Calculated properties

According to Hartree-Fock, Sr2Mg4BiSb3 [Amm2, no. 38] (remark: doubtful: the cell and its end members may not have kept one structure) has a SrMg2Bi2–SrMg2Sb2 mixing energy (I4/mmm endmembers as reference) of 0.879 meV atom⁻¹.
At the r2SCAN+rVV10 level, SrMg2BiSb [Cmcm, no. 63] (remark: doubtful: it includes the strain energy of another functional's geometry) shows a SrMg2Bi2–SrMg2Sb2 mixing energy (I4/mmm endmembers as reference) of 0.937 meV atom⁻¹.